First-principles data

According to r2SCAN, ZrCrP (P4/nmm) has a Néel transition temperature of 1110 K, a mean-field critical temperature of 2130 K, a TCW of -1170 K, a magnon bandwidth W of 536 meV and a maximum magnon velocity of 120 km s⁻¹.

According to r2SCAN, orthorhombic Cl2 Cu2 Fe1 O1 (Cmc2_1) has a Néel transition temperature of 34 K.